Cl_O in a-InGaZnO4, threefold O site in the pristine host with Ga at 1.83 Å and Zn at 1.93 and 1.96 Å, E_F = E_C, ½Cl2 and ½O2 as references; HSE06 (relaxed in HSE06) (remark: a learned potential made the glass; not checked against measurements; one site in one model; includes a lasting rearrangement of the glass); E_f (q = -1) 3.21 eV
cyclo[C(CCH)CHCH(O)CHCHCH] adsorbed on Mo(111); RPBE//rev-vdW-DF2 (remark: the same calculation in rev-vdW-DF2 missed its lab check); energy of formation from CH4(g), H2O(g) and H2(g) 9.76 eV
cyclo[C(C(C)(CH3))CHCC(CH2)CHCH] adsorbed on Ru(0001); RPBE//rev-vdW-DF2 (remark: the same calculation in rev-vdW-DF2 missed its lab check); energy of formation from CH4(g) and H2(g) 11.88 eV